Simulation summary

Compound & System & Functional & Remark & Result \\
\hline
the reaction ZrCp2Cl2* + AlI2* → ZrCp2Cl* + AlClI2* on Al-terminated D023-ZrAl3(110) & - & r²SCAN+rVV10//rev-vdW-DF2 & the same calculation in rev-vdW-DF2 missed its lab check; a lower minimum lies just before the saddle; the top lies below the separated reactants or products & activation energy Ea (reference: reactants adsorbed separately) -0.10 eV \\
β-Si3N4 & boron at the silicon position next to hafnium at the silicon position (B_Si–Hf_Si), in its lowest form at each charge & DFT (r2SCAN) & the supercell may bias an open shell's anisotropy; not checked against measurements & strain derivative of the formation energy in charge state 0 under tensile biaxial strain in the (001) plane -133 meV/%; lowest slope of formation energy vs. tensile strain among defect orientations, uniaxial stress along [100], charge 0 -133 meV/%; dE_f/dε for uniaxial stress ∥ [100] (ε > 0 in tension, q = 0, max. over orientations) 16 meV/% \\
P42/nmc-phase HfO2 whose cation sites are 6.25% Tm and whose O sites are 1.56% vacant, the vacancies compensating the dopant & stress-free, one quasi-random Hf30Tm2O63 cell & r²SCAN+rVV10 & not checked against measurements & mean electronic dielectric constant 4.72 \\
α-cristobalite SiO2(101) with a single-silanol density of 4.9 nm⁻² & reaction O-H* + GeCl4 + NMe3 → O-GeCl3* + NMe3·HCl (first ligand exchange), 1.63 nm² cell & HSE06-D3(BJ)//r²SCAN+rVV10 & not checked against measurements & E_coads of both molecules prior to reaction, negative for binding -1.46 eV; reaction energy from separated reactants to separated products -0.63 eV; E(separated products) − E(separated reactants) at the best site found -0.82 eV; ΔE (separated reactants → adsorbed products, before desorption) -1.93 eV; ΔE_des (gaseous product) 1.31 eV \\
acac* + HCOOH* → Hacac* + HCOO* on Ir(100) & Hacac: acetylacetone (enol), acac: acetylacetonate & r²SCAN+rVV10//rev-vdW-DF2 & the same calculation in rev-vdW-DF2 missed its lab check; the barrier may be too low, as DFT didn't follow the whole path; a lower minimum lies just before the saddle & activation energy Ea (reference: reactants adsorbed separately) 0.02 eV \\
monoclinic ZrO2 & silver at the zirconium position (Ag_Zr), charge 0, spin 1/2, about C1 symmetry, nucleus: Ag with 4 O at 1.94 to 2.01 Å, part of the defect, 3.02 Å from the atom with the most spin & hybrid DFT (HSE06) & transition-metal guests' couplings missed their lab check; a lower, rearranged state exists & isotropic hyperfine coupling constant of ¹⁰⁷Ag 2.32 MHz; anisotropic ¹⁰⁷Ag hyperfine constant b (A∥ = a + 2b) -0.44 MHz \\
dangling bond on Si back-bonded to one Ge, one O and one Si near the interface between SiO2 and Si0.5Ge0.5(001) strained to the Si lattice & 0.7 Å into the Si0.5Ge0.5 from interface 2, total charge 0, reaction: Si-H → H in one of that atom's back bonds & DFT (r2SCAN) & one path at one site in one model; only H's modes are counted, with one too many at the saddle; the same calculation in HSE06 missed its lab check & vibrational zero-point term in the forward activation barrier for ¹H -0.049 eV; change in forward barrier height due to zero-point energy, deuterated -0.034 eV; zero-point correction to the reverse barrier with hydrogen -0.014 eV; ZPE correction to the reverse activation energy (D) -0.010 eV; zero-point energy correction to the reaction energy, with hydrogen -0.035 eV; reaction ZPE change, products minus reactants, with D -0.025 eV \\
Mn interstitial inside the layer of free-standing monolayer 2H-MoSe2 & - & hybrid DFT (HSE06) & - & favored charge state with the Fermi energy at the gap centre 0.00 e; highest accessible stable charge state q 1 e; smallest stable q (signed) -1 e \\
sublimation 1/2 Ga2(C4H11OSi)2(CH2SiMe3)4(s) → GaC12H33OSi3(g) (C4H11OSi has SMILES C[Si](C)(C)C[O-], CH2SiMe3 has SMILES C[Si](C)(C)[CH2-]) & molecular crystal, space group P-1, 2 formula units per primitive cell & r²SCAN-D4//rev-vdW-DF2 & the same calculation in rev-vdW-DF2 missed its lab check on differences between like compounds & vibrationless sublimation energy Δ_subE at 0 K 169.3 kJ/mol; Δ_subH at 298 K 164.2 kJ/mol \\
InAlP2 (space group P-4m2) in which Be replaces 3.12% of the Al atoms (3.4×10²⁰ cm⁻³) & ordered alloy, periodic array of neutral dopants, at the undoped r2SCAN lattice, site symmetry -42m & DFT (r2SCAN) & not checked against measurements & average first-shell distance around beryllium 2.253 Å; distance of Be from the ideal lattice position 0.00 Å; average first-shell distance around the replaced atom in the undoped lattice 2.389 Å \\
single Re adatom on the bare wurtzite ZnO(10-10) surface & unreacted with the surface & DFT (PBEsol) & the same calculation in r2SCAN+rVV10 missed its lab check; rests on an intact structure that is metastable against reacting with the surface & atomic binding energy to the surface, referenced to the atom in vacuum (positive if bound) 2.06 eV \\
MgO & titanium at the magnesium position next to the hydrogen interstitial (Ti_Mg–H_i), charge 0, spin 1/2, about Cs symmetry, nucleus: O with 6 Mg at 2.03 to 2.19 Å and 1 H at 2.04 Å, 3.65 Å from the atom with the most spin & hybrid DFT (HSE06) & - & ¹⁷O HFC principal value Aii (lowest in magnitude) 4.96 MHz; oxygen-17 hyperfine interaction tensor eigenvalue with the middle absolute value 4.97 MHz; oxygen-17 hyperfine interaction tensor eigenvalue farthest from zero 7.53 MHz; core-polarization contribution to the ¹⁷O isotropic hyperfine coupling constant -0.85 MHz \\